tetragonal lead titanate
functional: PBEsol0
computed direct band gap: 4.396 eV

HgZn3S4 in P3m1, +1.5% (0001) biaxial strain
functional: PW91
computed direct band gap: 0.788 eV

zinc-blende germanium carbide
functional: HSE06@PBE
computed direct band gap: 4.392 eV

InAlPAs in R3m, [1-100]–[0001] shear strain: +6.75%
functional: DFT-PBE
computed direct band gap: 0.581 eV